Ni5Si3 [P63/mcm] / DFT-r2SCAN (remark: metallic, and in good metals electrons carry most of the heat) / bulk over shear modulus: 2.86 / longitudinal sound speed: 6.25 km/s / transverse sound speed: 3.05 km/s / mean sound speed: 3.43 km/s / Debye temperature: 457 K / minimum lattice thermal conductivity: 1.4 W/(m K)
NiAu2AlO6 [C2/c] / r2SCAN+U / quadrupole coupling size (Al): 9.12 MHz / highest NQR line (Al): 2.52 MHz
SrPt2Al [R-3m] / DFT-r2SCAN / shear modulus: 55.0 GPa / Young's modulus: 143 GPa / Poisson ratio: 0.30 / density: 11 g/cm³ / hydrostatic bulk modulus: 120 GPa / universal anisotropy index: 0.20
CuPdSe3 [P21/m] / DFT-r2SCAN / plasma frequency: 2.59 eV / rms Fermi velocity: 3.75 ×10⁵ m/s / resistivity times mean free path: 28.8 ×10⁻¹⁶ Ω m² / lowest plasma frequency: 1.46 eV / highest plasma frequency: 3.00 eV / resistivity times mean free path along best axis: 20.0 ×10⁻¹⁶ Ω m²